First-principles data

PBE run on In3AlGa2N6 (space group P31m), (10-10) surface, 15.2 Å film finished: surface energy = 1.1 J/m²